Calculated properties

According to DFT (PBE), the (0001) surface plane of δ-Ni2Al3 (space group #164) (19.7 Å film) has a mean distance to the closest neighbouring atom of 2.437 Å, a vertical distance between the film's topmost and bottommost nuclei of 18.06 Å and a smallest interatomic separation of 2.426 Å.